Crystal, Symmetry, Case, Method, Remark, Work function φ [eV]
LaPd4In2, -, "(101) film, about 9 Å thick (on the ordered crystal's own axes), with Ga for the outermost In", HSE06 hybrid DFT, -, 4.22
tetragonal NbTiC2 (110), "P4/mmm, tetragonal", film thickness 6.6 Å, optB88-vdW, -, 4.04
Mo2S2SeTe, -, "As substituting for S (site 2 of 2) in a sheet, 25% As", HSE06 hybrid DFT, doubtful, 5.38
orthorhombic CuAg5Au6 (001), "Immm, orthorhombic", film thickness 6.1 Å, DFT (PBEsol), -, 4.80
CuCrS2, R3m, "(11-20) surface, 6.9 Å film", DFT (PBEsol), -, 4.86
tetragonal Al2BaGe2 (100), "I4/mmm, tetragonal", film thickness 4.3 Å, vdW-DF2, -, 4.02
La3In2, -, "(010) film, about 7 Å thick, with Ga for the outermost In", v2-sregTM, -, 3.90
WNi3Zn2, P4/mmm, "(101) surface, 10.3 Å film", HSE06 hybrid DFT, -, 4.28
tetragonal RhLaBN (001), "P4/nmm, tetragonal", film thickness 7.5 Å, DFT (PBEsol), -, 2.03
PdAu2Zn6, C2/m, "(001) surface, 7.8 Å film", DFT-LDA, -, 4.91
monoclinic Ni4PtFe2 (010), "Cm, monoclinic", film thickness 3.9 Å, HSE06 hybrid DFT, doubtful, 4.35
monoclinic CrHfS2Te2, "P2/m, monoclinic", "nanosheet, 1-layer-thick film", rev-vdW-DF2, -, 5.42
trigonal Sr3P2 (10-10), "P-3m1, trigonal", film thickness 13.2 Å, DFT (PBEsol), -, 3.52
tetragonal Sn4In2PdSr2 (101), "I4/mmm, tetragonal", film thickness 17.0 Å, r²SCAN+D3(BJ)-ATM, -, 3.84
Fe6MgGe4, -, "(0001)-oriented slab, ~13 Å thick, indexed on the ordered crystal's axes", DFT (PBEsol), -, 4.78
hexagonal Sc2SbTe (11-20), "P6_3/mmc, hexagonal", film thickness 4.1 Å, DFT (PBEsol), -, 4.32